[r²SCAN+rVV10] bare Si(100), with buckled dimers (p(2×2)), surface Si atom (bonded to 3 Si, and to Si of the adsorbate; 0.4 Å below the adsorbate-free surface's top heavy atom) beside intact adsorbed SiH2(NEt2)2, coverage 0.42 per nm² (remark: partly dissociated, with a bond stretched by over 18%; at best metastable, as a reacted form is lower): shortest Si–Si bond length = 2.33 Å, upper end of the Si–Si bond-length range = 2.38 Å, Si–Si_ads bond length = 2.38 Å